Relaxed structures from a DFT study of an O vacancy holding one H in amorphous In-Si oxide (In:Si = 5:1)

They can include metastable forms and reference structures, such as a clean host or a free molecule. Learned potentials proposed many of the starting structures, and made any amorphous part.

A periodic cell (HIn50O94Si10, charge +1), relaxed in r2SCAN:
155
Lattice="12.7055 0 0 0 12.7055 0 0 0 12.7055" pbc="T T T"
O 1.347 6.627 0.124
O 3.343 4.058 0.242
O 6.73 2.406 0.306
In 4.425 9.071 0.262
In 8.617 3.262 0.398
O 7.847 7.668 0.373
O 4.864 12.681 0.351
O 4.72 6.891 0.468
O 12.61 9.294 0.479
In 5.403 3.973 0.573
Si 11.796 0.123 0.816
O 0.3 3.599 0.751
O 10.539 5.573 0.795
In 12.003 7.139 0.839
In 1.859 4.861 1.404
O 2.998 10.321 1.384
O 0.267 11.838 1.359
In 2.994 12.512 1.412
O 7.102 4.949 1.51
O 7.948 0.136 1.684
O 10.139 10.371 1.788
In 6.124 1.131 1.912
In 6.538 6.96 1.887
O 11.191 0.796 2.179
O 9.619 3.197 2.196
O 5.199 8.707 2.244
O 0.276 5.867 2.329
In 11.403 4.319 2.383
O 1.939 1.278 2.532
O 5.207 3.041 2.507
In 12.174 10.21 2.481
O 11.345 8.175 2.688
O 4.43 0.349 2.938
In 9.214 1.282 2.92
In 3.223 9.171 3.146
O 2.768 4.356 3.252
In 9.409 9.123 3.264
O 1.166 9.338 3.438
In 0.163 1.073 3.546
In 3.469 2.392 3.45
In 6.919 4.158 3.532
O 7.718 7.922 3.467
O 7.42 2.158 3.797
O 5.636 5.918 3.838
O 12.311 3.031 3.969
In 12.692 7.158 3.969
In 6.241 9.348 3.991
O 7.782 10.654 4.122
O 11.109 5.691 4.152
O 12.321 11.788 4.215
O 4.443 10.3 4.436
O 8.482 5.44 4.508
O 9.252 0.039 4.587
In 3.416 5.759 4.608
O 3.377 7.801 4.711
O 10.283 9.823 5.014
In 4.359 12.333 4.96
O 6.479 0.004 5.129
Si 7.905 11.938 5.075
Si 9.931 5.499 5.243
O 1.242 5.947 5.197
In 0.985 10.389 5.295
O 2.349 12.02 5.33
O 4.229 1.814 5.353
In 6.95 6.574 5.413
O 12.586 8.467 5.603
In 6.416 2.026 5.83
In 10.856 11.74 5.761
In 0.067 4.134 5.852
O 6.606 4.111 5.858
O 10.384 4.087 5.923
O 6.078 8.425 5.893
O 1.346 2.478 6.317
In 4.152 9.107 6.323
O 9.91 6.713 6.356
O 3.66 4.883 6.505
In 10.794 8.725 6.738
O 8.281 11.7 6.675
O 2.189 9.498 6.869
In 0.965 7.267 6.993
O 4.518 11.342 7.029
O 0.282 11.899 6.983
O 10.381 0.708 7.055
In 3.277 2.61 7.167
O 8.044 1.605 7.269
In 9.881 2.833 7.425
O 0.058 5.467 7.54
O 7.25 6.469 7.508
In 2.474 11.668 7.474
Si 8.884 0.221 7.622
O 10.655 10.711 7.614
In 0.283 1.238 7.771
O 5.327 2.464 7.765
In 6.421 4.358 7.943
O 11.901 2.98 7.98
Si 3.517 5.496 8.025
O 2.721 6.919 8.092
O 12.548 8.661 8.205
O 2.4 0.907 8.402
O 8.633 4.432 8.514
In 9.164 6.476 8.501
O 4.551 9.014 8.503
O 5.007 5.785 8.632
O 9.791 8.43 8.579
H 6.322 12.685 8.571
O 2.945 4.152 8.78
In 5.587 10.947 8.781
In 12.416 10.919 8.842
In 6.19 7.656 8.872
O 8.935 12.418 9.147
O 7.141 9.653 9.316
In 9.258 10.351 9.31
In 12.304 4.551 9.371
In 2.618 8.853 9.444
O 1.808 10.837 9.369
O 12.303 0.277 9.549
O 9.572 2.411 9.516
In 5.926 1.414 9.654
O 6.958 3.173 9.833
O 10.828 5.996 9.777
Si 8.521 3.557 9.94
In 11.588 7.967 9.936
O 8.05 7.108 10.286
O 0.999 7.7 10.405
O 11.253 10.079 10.374
O 4.489 11.801 10.447
In 2.634 0.528 10.505
O 4.194 1.953 10.585
In 10.877 1.242 10.671
O 1.17 5.03 10.722
In 3.184 3.783 10.86
O 3.26 6.429 10.944
O 5.491 7.754 10.908
O 11.886 3.155 10.972
O 6.775 12.679 11.23
O 1.666 2.347 11.326
O 8.803 4.363 11.323
Si 1.647 6.48 11.251
O 5.343 4.973 11.391
In 7.344 8.867 11.441
O 2.971 9.197 11.511
O 8.753 10.451 11.539
Si 4.77 6.458 11.594
Si 5.461 11.889 11.779
O 10.723 7.849 11.931
In 9.213 6.361 11.997
O 9.387 1.577 12.084
Si 0.284 2.718 12.094
O 5.899 10.354 12.227
O 2.132 12.248 12.207
In 10.624 9.929 12.441
In 1.502 10.316 12.438
In 8.516 12.44 12.421
O 12.382 1.252 12.527
O 10.76 12.079 12.506

A periodic cell (HIn50O94Si10, charge +1), relaxed in HSE06:
155
Lattice="12.7055 0 0 0 12.7055 0 0 0 12.7055" pbc="T T T"
O 1.365 6.624 0.134
O 6.669 2.434 0.225
O 3.339 4.099 0.25
In 8.591 3.15 0.322
In 4.439 9.069 0.301
O 4.801 12.609 0.325
O 4.796 6.93 0.391
O 7.884 7.689 0.372
O 12.655 9.367 0.464
In 5.381 4.008 0.569
Si 11.761 0.155 0.843
O 0.287 3.597 0.751
O 10.586 5.621 0.815
In 12.055 7.165 0.849
In 1.837 4.839 1.423
O 2.998 10.307 1.374
O 0.256 11.944 1.447
In 2.906 12.487 1.433
O 7.039 4.99 1.49
O 7.916 0.248 1.658
In 6.016 1.066 1.725
O 10.175 10.36 1.772
In 6.571 7.003 1.853
O 9.563 3.221 2.12
O 11.12 0.85 2.176
O 0.273 5.86 2.341
O 5.173 8.669 2.279
In 11.358 4.342 2.381
O 5.262 2.957 2.475
In 12.211 10.24 2.464
O 1.941 1.291 2.567
O 11.41 8.209 2.667
O 4.403 0.318 2.904
In 9.149 1.359 2.967
O 2.812 4.336 3.229
In 9.422 9.13 3.226
In 3.224 9.205 3.173
In 3.509 2.374 3.448
O 7.749 7.95 3.37
In 0.123 1.096 3.501
In 6.934 4.191 3.459
O 1.198 9.49 3.463
O 5.61 5.852 3.871
O 7.554 2.341 4.02
O 12.286 3.049 3.958
In 12.62 7.12 3.988
O 11 5.722 4.099
In 6.256 9.228 4.057
O 7.7 10.644 4.153
O 12.298 11.851 4.255
O 9.204 0.014 4.54
O 4.491 10.272 4.467
O 8.421 5.449 4.591
In 3.371 5.752 4.599
O 3.334 7.787 4.691
O 10.257 9.801 4.991
In 4.39 12.33 4.953
O 6.466 0.081 5.104
Si 7.85 11.951 5.057
O 1.19 5.92 5.173
Si 9.898 5.51 5.263
In 0.981 10.458 5.316
O 4.257 1.842 5.353
O 2.405 12.031 5.364
In 6.799 6.353 5.575
O 12.589 8.46 5.586
In 10.787 11.729 5.715
In 6.422 2.103 5.871
In 0.081 4.098 5.864
O 10.4 4.102 5.923
O 6.003 8.274 5.928
O 6.529 4.202 6.05
O 1.364 2.465 6.343
In 4.113 9.099 6.306
O 9.95 6.7 6.389
O 3.574 4.877 6.493
In 10.794 8.717 6.717
O 8.239 11.721 6.652
O 2.18 9.527 6.851
O 10.349 0.701 7.007
In 0.938 7.247 6.974
O 4.542 11.353 7.04
O 0.337 11.898 7.009
In 3.289 2.604 7.172
O 8.043 1.627 7.283
In 9.892 2.829 7.408
O 0.131 5.416 7.538
In 2.505 11.661 7.5
Si 8.864 0.228 7.598
O 7.281 6.481 7.625
O 10.674 10.707 7.565
In 0.309 1.222 7.775
O 5.312 2.446 7.823
O 11.909 2.955 7.969
Si 3.478 5.493 8.009
In 6.4 4.339 8.11
O 2.69 6.922 8.078
O 12.546 8.633 8.192
O 2.41 0.893 8.44
O 8.661 4.432 8.543
O 4.518 9.042 8.478
O 4.973 5.812 8.576
In 9.19 6.484 8.552
O 9.8 8.444 8.558
H 6.349 12.7 8.62
O 2.959 4.147 8.794
In 6.138 7.717 8.775
In 12.422 10.905 8.813
In 5.603 10.959 8.769
O 8.925 12.391 9.107
O 7.139 9.646 9.29
In 9.272 10.345 9.283
In 12.338 4.542 9.355
In 2.615 8.832 9.438
O 1.795 10.789 9.376
O 12.291 0.261 9.526
O 9.604 2.396 9.495
In 5.927 1.408 9.707
O 10.898 6.002 9.739
O 7.006 3.148 9.869
Si 8.574 3.546 9.945
In 11.6 7.971 9.929
O 11.249 10.082 10.343
O 8.21 7.118 10.373
O 1.008 7.717 10.433
O 4.499 11.782 10.433
In 2.649 0.544 10.535
In 10.903 1.241 10.648
O 4.199 1.954 10.627
O 1.197 5.039 10.724
O 5.572 7.694 10.805
O 11.915 3.152 10.949
In 3.181 3.785 10.874
O 3.268 6.477 10.928
O 8.862 4.335 11.335
O 5.294 4.951 11.348
Si 1.663 6.488 11.259
O 6.768 12.655 11.284
O 1.676 2.343 11.364
In 7.38 8.824 11.408
Si 4.793 6.465 11.528
O 3.046 9.19 11.492
O 8.769 10.433 11.533
Si 5.455 11.834 11.767
O 10.803 7.856 11.944
O 9.368 1.509 12.01
In 9.271 6.367 12.05
Si 0.28 2.72 12.098
O 5.906 10.309 12.211
O 2.1 12.237 12.204
In 10.657 9.928 12.42
In 1.561 10.281 12.363
In 8.534 12.385 12.434
O 12.34 1.269 12.527
O 10.766 12.066 12.536

A periodic cell (HIn50O94Si10, net moment 1 μB), relaxed in r2SCAN:
155
Lattice="12.7055 0 0 0 12.7055 0 0 0 12.7055" pbc="T T T"
O 1.329 6.615 0.179
In 4.365 9.003 0.232
O 3.273 4.047 0.304
O 7.907 7.527 0.349
O 6.643 2.284 0.417
In 8.526 3.087 0.361
O 4.689 6.838 0.482
O 12.652 9.284 0.531
O 5.111 12.559 0.508
In 5.332 3.88 0.606
O 0.261 3.608 0.738
Si 11.852 0.118 0.825
O 10.58 5.576 0.807
In 11.997 7.154 0.89
O 0.347 11.818 1.284
O 3.007 10.331 1.372
In 3.07 12.546 1.432
In 1.828 4.866 1.482
O 7.028 4.897 1.499
O 8.062 0.191 1.844
In 6.538 6.929 1.845
O 10.184 10.322 1.792
O 9.642 3.143 2.093
O 11.273 0.771 2.207
In 6.212 1.157 2.155
O 5.175 8.68 2.199
In 11.416 4.236 2.283
O 0.206 5.834 2.415
In 12.215 10.255 2.546
O 1.929 1.272 2.614
O 5.176 3.064 2.618
O 11.355 8.141 2.774
O 4.423 0.389 2.988
In 9.34 1.324 3.036
In 3.199 9.176 3.137
O 2.789 4.427 3.32
In 9.454 9.156 3.332
O 7.733 7.987 3.387
In 3.415 2.424 3.548
In 6.905 4.218 3.541
O 1.183 9.389 3.532
In 0.153 1.137 3.706
O 7.485 2.204 3.784
O 12.233 3.095 3.93
O 5.723 6.04 3.86
In 6.208 9.434 3.869
In 12.675 7.141 4.06
O 7.808 10.663 4.064
O 12.425 11.803 4.205
O 4.411 10.372 4.329
O 8.59 5.392 4.362
In 3.563 5.837 4.626
O 9.248 0.044 4.663
O 11.3 5.489 4.691
O 3.463 7.872 4.741
O 6.512 0.031 5.034
O 10.353 9.988 4.996
In 4.387 12.34 5.007
Si 7.915 11.911 5.065
O 1.382 6.065 5.234
In 7.23 6.868 5.273
O 4.289 1.823 5.407
Si 9.837 5.639 5.382
In 1.054 10.475 5.413
O 12.572 8.518 5.641
O 2.423 12.118 5.556
O 6.563 4.064 5.707
In 6.452 2.028 5.772
In 0.199 4.299 5.824
O 6.167 8.59 5.795
In 10.911 11.875 5.814
O 9.566 7.175 5.9
O 1.478 2.619 6.018
O 11.203 1.202 6.202
In 4.245 9.185 6.329
O 3.779 4.976 6.56
O 9.726 4.698 6.722
In 10.763 8.822 6.708
O 8.156 11.616 6.681
O 4.722 11.235 6.943
In 1.006 7.39 7.009
O 2.274 9.51 6.971
O 0.291 11.793 6.974
O 8.212 1.555 7.087
In 3.263 2.676 7.147
In 10.061 2.685 7.21
O 7.213 6.543 7.378
In 0.244 1.27 7.462
O 12.701 5.653 7.546
O 10.59 10.77 7.635
In 6.261 4.53 7.676
In 2.695 11.799 7.665
Si 8.091 0.102 7.822
O 5.352 2.543 7.812
O 12.048 3.154 7.787
Si 3.507 5.563 8.085
H 6.622 0.066 8.188
O 2.687 6.954 8.175
O 2.184 1.149 8.314
O 12.594 8.754 8.258
In 9.087 6.299 8.456
O 9.806 8.307 8.513
O 4.55 9.008 8.573
O 4.987 5.852 8.711
O 2.917 4.202 8.781
In 12.396 10.978 8.841
O 7.939 4.515 8.877
In 6.222 7.658 8.897
In 5.538 10.907 8.913
O 8.962 12.454 9.106
O 12.151 0.381 9.343
O 9.697 2.722 9.302
In 12.242 4.573 9.325
O 7.169 9.64 9.309
In 9.272 10.313 9.301
O 4.134 12.421 9.26
In 2.52 8.919 9.39
O 1.746 10.934 9.441
In 5.564 1.393 9.657
O 10.72 5.947 9.802
In 11.556 7.936 9.882
Si 8.363 3.409 9.979
O 7.231 2.344 10.221
O 8.057 7.093 10.243
In 2.518 0.646 10.443
O 11.234 10.069 10.355
In 10.765 1.315 10.499
O 0.968 7.745 10.472
O 1.083 5.084 10.722
O 6.259 12.226 10.663
O 4.062 2.067 10.809
In 3.062 3.872 10.903
O 5.5 7.697 10.947
O 11.778 3.199 10.973
O 3.224 6.385 11.001
O 1.542 2.41 11.264
Si 1.603 6.507 11.29
O 8.722 4.243 11.368
O 5.304 4.901 11.417
In 7.419 8.754 11.454
O 2.973 9.286 11.457
O 8.795 10.372 11.534
Si 4.763 6.4 11.609
In 9.28 6.237 11.919
O 10.757 7.801 11.909
O 9.361 1.454 11.993
Si 0.183 2.737 12.071
Si 6.032 11.788 12.18
O 2.331 12.289 12.191
O 5.972 10.167 12.299
In 10.688 9.871 12.439
O 12.343 1.251 12.494
In 1.511 10.4 12.456
O 10.8 12.013 12.584
In 8.66 12.317 12.633

A periodic cell (HIn50O94Si10, net moment 1 μB), relaxed in HSE06:
155
Lattice="12.7055 0 0 0 12.7055 0 0 0 12.7055" pbc="T T T"
O 1.307 6.597 0.176
In 8.544 2.973 0.298
O 3.277 4.087 0.313
In 4.372 9.039 0.259
O 6.624 2.345 0.44
O 7.892 7.554 0.376
O 4.702 6.91 0.458
O 12.666 9.292 0.529
O 5.139 12.561 0.497
In 5.332 3.941 0.64
O 0.259 3.589 0.726
Si 11.848 0.105 0.803
O 10.578 5.59 0.83
In 12.002 7.15 0.899
O 0.345 11.826 1.284
O 3.031 10.353 1.388
In 3.116 12.558 1.421
In 1.811 4.854 1.489
O 6.954 4.971 1.562
O 8.07 0.255 1.791
O 10.202 10.295 1.78
In 6.532 6.98 1.879
O 9.644 3.117 2.026
O 11.254 0.764 2.171
In 6.218 1.193 2.152
In 11.414 4.2 2.244
O 5.185 8.703 2.225
O 0.183 5.807 2.412
In 12.223 10.256 2.541
O 1.966 1.261 2.615
O 5.168 3.075 2.629
O 11.376 8.143 2.773
O 4.45 0.394 2.982
In 9.329 1.342 3.028
In 3.204 9.209 3.16
O 2.798 4.433 3.314
In 9.461 9.172 3.331
O 7.744 8.009 3.421
O 1.208 9.491 3.531
In 0.152 1.119 3.623
In 3.424 2.433 3.553
In 6.876 4.243 3.569
O 7.48 2.23 3.775
O 12.234 3.062 3.888
O 5.718 6.059 3.928
In 6.214 9.442 3.903
O 7.79 10.7 4.029
In 12.606 7.082 4.077
O 12.403 11.829 4.2
O 4.426 10.387 4.344
O 8.573 5.391 4.398
O 9.245 0.061 4.641
In 3.551 5.848 4.629
O 11.287 5.445 4.733
O 3.469 7.878 4.719
O 6.507 0.049 5.041
O 10.331 9.989 5.002
Si 7.912 11.932 5.043
In 4.384 12.351 5.01
O 1.37 6.069 5.201
In 7.238 6.883 5.301
O 4.28 1.829 5.409
Si 9.823 5.618 5.416
In 1.052 10.498 5.408
O 12.557 8.496 5.612
O 2.439 12.117 5.582
O 6.551 4.053 5.735
In 6.445 2.031 5.778
In 0.227 4.296 5.83
O 6.152 8.591 5.815
In 10.901 11.874 5.813
O 9.578 7.159 5.918
O 1.468 2.625 6.059
O 11.165 1.179 6.268
In 4.227 9.197 6.321
O 3.723 4.97 6.55
O 8.157 11.615 6.648
O 9.705 4.674 6.743
In 10.767 8.815 6.705
O 2.254 9.482 6.914
In 1.017 7.405 6.986
O 4.711 11.231 6.955
O 0.282 11.786 6.963
O 8.196 1.545 7.09
In 3.255 2.672 7.164
In 10.052 2.678 7.231
O 7.228 6.557 7.406
In 0.233 1.262 7.471
O 0.09 5.62 7.529
O 10.591 10.757 7.623
In 6.27 4.523 7.696
In 2.695 11.792 7.674
Si 8.08 0.083 7.799
O 5.345 2.541 7.821
O 12.033 3.138 7.813
Si 3.493 5.562 8.074
H 6.606 0.047 8.162
O 2.683 6.956 8.173
O 12.554 8.719 8.227
O 2.175 1.134 8.324
In 9.081 6.312 8.505
O 9.788 8.315 8.509
O 4.53 9.02 8.573
O 4.986 5.859 8.663
O 2.941 4.202 8.799
In 12.396 10.95 8.818
O 7.932 4.53 8.904
In 6.198 7.677 8.866
In 5.532 10.906 8.911
O 8.932 12.413 9.081
O 12.143 0.349 9.333
O 9.665 2.702 9.309
In 12.284 4.581 9.3
O 7.154 9.626 9.306
In 9.272 10.296 9.287
O 4.133 12.418 9.267
In 2.541 8.894 9.431
O 1.746 10.874 9.392
In 5.575 1.393 9.658
O 10.772 5.95 9.735
In 11.549 7.928 9.873
Si 8.357 3.418 9.995
O 7.205 2.383 10.255
O 8.12 7.085 10.308
O 11.234 10.049 10.337
In 2.55 0.659 10.451
In 10.786 1.322 10.465
O 0.965 7.737 10.466
O 1.108 5.077 10.718
O 6.259 12.223 10.654
O 4.07 2.076 10.79
O 11.808 3.184 10.945
In 3.08 3.875 10.918
O 5.526 7.683 10.9
O 3.22 6.429 11.004
O 1.567 2.402 11.288
Si 1.6 6.505 11.291
O 8.751 4.232 11.387
O 5.275 4.926 11.435
In 7.42 8.741 11.451
O 2.971 9.296 11.49
O 8.808 10.341 11.53
Si 4.758 6.433 11.601
O 9.365 1.379 11.935
O 10.777 7.779 11.916
In 9.255 6.245 11.994
Si 0.192 2.721 12.058
Si 6.051 11.783 12.17
O 2.345 12.293 12.194
O 5.974 10.164 12.286
In 10.709 9.844 12.421
O 12.333 1.239 12.471
In 1.528 10.413 12.492
O 10.814 11.977 12.576
In 8.689 12.261 12.632

A periodic cell (HIn50O94Si10, charge -1), relaxed in r2SCAN:
155
Lattice="12.7055 0 0 0 12.7055 0 0 0 12.7055" pbc="T T T"
O 1.402 6.703 0.165
In 8.544 3.209 0.325
O 3.295 4.059 0.297
In 4.399 8.993 0.317
O 4.715 12.537 0.301
O 4.797 6.821 0.433
O 7.912 7.612 0.383
O 12.671 9.384 0.529
In 5.337 4.038 0.613
O 0.286 3.685 0.754
Si 11.833 0.202 0.94
O 10.617 5.643 0.856
In 12.061 7.214 0.898
O 7.162 4.842 1.392
In 1.844 4.915 1.441
O 2.934 10.286 1.363
O 0.334 11.942 1.471
In 2.728 12.485 1.461
In 5.939 0.999 1.639
O 7.889 0.346 1.729
O 10.137 10.453 1.814
In 6.608 6.937 1.872
O 9.566 3.241 2.125
O 11.176 0.842 2.294
O 5.15 8.651 2.262
O 5.306 2.897 2.428
In 11.394 4.36 2.405
O 0.312 5.946 2.384
In 12.2 10.3 2.549
O 1.82 1.321 2.652
O 11.354 8.268 2.712
O 4.312 0.318 2.853
In 9.191 1.4 3.035
O 2.885 4.391 3.216
In 3.193 9.202 3.171
In 9.398 9.214 3.294
In 3.47 2.382 3.401
O 7.757 7.97 3.397
In 7.042 4.198 3.478
O 1.159 9.363 3.517
O 5.766 5.916 3.665
In 0.081 1.12 3.843
O 12.325 3.151 3.967
In 12.649 7.222 4.017
In 6.232 9.278 3.994
O 7.613 2.365 4.095
O 7.681 10.695 4.087
O 11.098 5.736 4.176
O 12.264 11.758 4.288
O 4.461 10.307 4.425
O 8.513 5.494 4.541
O 9.163 0.035 4.574
In 3.271 5.783 4.653
O 3.417 7.805 4.716
In 4.332 12.365 4.93
O 6.424 0.093 5.086
O 10.196 9.88 5.075
Si 7.815 11.963 5.076
O 1.187 5.992 5.232
O 4.213 1.856 5.293
Si 9.949 5.519 5.3
O 2.326 12.056 5.304
In 0.941 10.445 5.384
In 6.877 6.457 5.471
O 12.556 8.515 5.65
In 10.686 11.856 5.844
In 6.374 2.146 5.853
In 12.694 4.147 5.933
O 6.505 4.314 5.879
O 6.064 8.347 5.887
O 10.385 4.101 5.973
O 11.219 1.117 6.283
O 1.369 2.537 6.291
In 4.174 9.169 6.329
O 9.962 6.744 6.4
O 3.586 4.954 6.53
O 8.207 11.66 6.654
In 10.778 8.794 6.765
O 2.211 9.483 6.918
In 0.949 7.32 7.034
O 4.49 11.392 6.968
O 0.424 11.81 7.079
O 8.056 1.483 7.18
In 3.286 2.641 7.172
In 9.96 2.542 7.309
In 2.518 11.71 7.525
In 0.23 1.24 7.646
O 0.056 5.522 7.589
O 7.287 6.482 7.577
O 10.689 10.775 7.647
O 5.308 2.591 7.681
Si 7.848 0.023 7.981
In 6.4 4.404 7.988
O 11.907 3.026 8.057
Si 3.49 5.543 8.058
O 2.691 6.965 8.156
O 12.569 8.714 8.248
O 2.397 0.958 8.426
O 8.868 4.446 8.413
In 9.216 6.494 8.523
O 4.619 9.115 8.469
O 4.981 5.862 8.622
O 9.842 8.454 8.619
In 5.82 11.142 8.64
O 2.927 4.2 8.816
In 6.194 7.735 8.817
In 12.45 10.954 8.89
O 8.963 12.394 9.114
H 6.835 0.949 9.158
In 9.293 10.365 9.345
In 12.28 4.572 9.403
In 2.692 8.899 9.392
O 7.224 9.571 9.4
O 12.214 0.318 9.483
O 9.513 2.337 9.455
O 1.844 10.86 9.469
O 7.042 3.524 9.824
Si 8.658 3.653 9.835
O 10.871 6.048 9.874
In 11.627 8.007 9.968
O 8.172 7.038 10.353
O 11.291 10.12 10.423
O 4.614 11.818 10.391
In 2.731 0.552 10.509
O 1.031 7.794 10.467
In 6.202 1.75 10.602
In 10.84 1.267 10.661
O 4.191 2.038 10.742
O 1.136 5.101 10.771
In 3.118 3.834 10.892
O 5.554 7.676 10.859
O 11.841 3.175 11.015
O 3.261 6.441 10.958
O 1.628 2.376 11.341
O 9.018 4.303 11.298
Si 1.657 6.544 11.281
O 5.259 4.9 11.363
In 7.402 8.789 11.442
Si 4.795 6.425 11.544
O 3.07 9.184 11.474
O 6.845 12.534 11.549
O 8.81 10.409 11.63
Si 5.459 11.735 11.794
In 9.347 6.328 11.986
O 10.811 7.883 11.982
O 9.31 1.503 12.064
Si 0.258 2.761 12.123
O 2.06 12.259 12.165
O 5.882 10.215 12.253
In 1.544 10.279 12.293
In 10.696 9.945 12.489
O 12.361 1.323 12.619
O 10.837 12.105 12.617
In 8.639 12.318 12.617
O 6.562 2.414 12.678

A periodic cell (HIn50O94Si10, charge -1), relaxed in HSE06:
155
Lattice="12.7055 0 0 0 12.7055 0 0 0 12.7055" pbc="T T T"
O 1.394 6.699 0.175
In 8.546 3.199 0.301
O 3.304 4.129 0.3
In 4.414 9.01 0.342
O 4.725 12.513 0.291
O 4.846 6.87 0.396
O 7.918 7.62 0.37
O 12.695 9.423 0.513
In 5.347 4.03 0.583
O 0.286 3.669 0.782
Si 11.812 0.206 0.92
O 10.641 5.651 0.874
In 12.082 7.222 0.911
O 7.184 4.83 1.319
O 2.944 10.282 1.374
In 1.835 4.907 1.455
O 0.32 11.989 1.498
In 2.761 12.471 1.459
In 5.936 0.983 1.603
O 7.886 0.359 1.701
O 10.184 10.455 1.807
In 6.641 6.95 1.855
O 9.51 3.272 2.143
O 11.142 0.873 2.253
O 5.141 8.641 2.283
O 5.295 2.863 2.356
In 11.384 4.361 2.42
O 0.32 5.95 2.404
In 12.232 10.312 2.533
O 1.87 1.316 2.636
O 11.383 8.286 2.699
O 4.337 0.288 2.851
In 9.161 1.408 3.015
O 2.882 4.378 3.226
In 3.198 9.201 3.188
O 7.795 8.018 3.339
In 9.411 9.258 3.279
In 3.514 2.375 3.388
In 7.184 4.216 3.388
O 1.178 9.436 3.529
O 5.918 5.889 3.602
In 0.088 1.111 3.723
O 12.313 3.119 3.963
In 12.577 7.209 4.033
In 6.248 9.241 4.006
O 7.59 2.389 4.091
O 7.652 10.705 4.067
O 11.051 5.726 4.153
O 12.264 11.804 4.293
O 4.478 10.277 4.448
O 9.155 0.04 4.531
O 8.512 5.476 4.614
In 3.1 5.762 4.688
O 3.393 7.758 4.688
In 4.34 12.348 4.936
Si 7.81 11.974 5.043
O 6.423 0.104 5.097
O 10.205 9.892 5.062
O 1.079 5.969 5.247
O 4.207 1.852 5.286
Si 9.961 5.511 5.333
O 2.353 12.049 5.332
In 0.942 10.475 5.387
In 6.832 6.38 5.504
O 12.553 8.512 5.645
In 10.667 11.869 5.837
In 6.355 2.167 5.852
O 6.024 8.277 5.869
O 10.417 4.091 5.993
In 12.67 4.097 5.979
O 6.485 4.311 5.955
In 4.15 9.153 6.318
O 11.15 1.095 6.388
O 1.344 2.525 6.363
O 10.012 6.733 6.421
O 3.508 4.939 6.529
O 8.245 11.652 6.599
In 10.773 8.807 6.756
O 2.2 9.489 6.882
O 4.484 11.378 6.985
In 0.895 7.306 7.053
O 0.44 11.814 7.096
O 8.026 1.471 7.182
In 3.263 2.616 7.19
In 9.937 2.543 7.355
In 2.519 11.689 7.545
O 0.097 5.475 7.612
O 7.292 6.478 7.614
O 10.703 10.772 7.63
In 0.196 1.22 7.675
O 5.268 2.582 7.681
Si 7.85 12.687 7.922
In 6.333 4.397 8.027
O 11.882 3.005 8.119
Si 3.445 5.54 8.052
O 2.646 6.96 8.149
O 12.541 8.693 8.244
O 8.947 4.453 8.436
O 4.589 9.102 8.443
O 2.399 0.926 8.466
In 9.22 6.505 8.547
O 4.943 5.886 8.565
O 9.827 8.466 8.593
In 5.831 11.196 8.627
O 2.934 4.198 8.836
In 6.169 7.766 8.759
In 12.442 10.945 8.884
O 8.944 12.371 9.073
H 6.796 0.979 9.2
In 9.29 10.361 9.332
In 12.285 4.579 9.42
In 2.704 8.875 9.412
O 7.205 9.58 9.377
O 12.196 0.302 9.502
O 9.463 2.32 9.491
O 1.821 10.798 9.463
O 7.048 3.58 9.82
Si 8.664 3.678 9.842
O 10.905 6.069 9.863
In 11.623 8.014 9.975
O 8.261 7.067 10.393
O 11.274 10.108 10.405
O 4.638 11.819 10.381
In 2.751 0.585 10.539
O 1.031 7.803 10.482
In 6.194 1.775 10.597
In 10.854 1.305 10.655
O 4.19 2.064 10.792
O 1.153 5.112 10.78
O 5.598 7.642 10.794
In 3.11 3.853 10.91
O 11.854 3.193 11.034
O 3.263 6.486 10.961
O 9.031 4.316 11.306
O 5.229 4.909 11.348
Si 1.661 6.556 11.292
O 1.635 2.39 11.372
In 7.411 8.778 11.414
Si 4.804 6.444 11.52
O 3.099 9.186 11.485
O 8.817 10.399 11.628
O 6.856 12.528 11.567
Si 5.479 11.722 11.782
In 9.369 6.342 12.023
O 10.848 7.884 12.008
O 9.361 1.5 12.1
Si 0.261 2.763 12.141
O 5.886 10.198 12.234
O 2.083 12.254 12.168
In 1.577 10.277 12.277
In 10.707 9.945 12.478
O 12.36 1.319 12.604
O 6.575 2.415 12.645
O 10.839 12.092 12.603
In 8.65 12.321 12.595
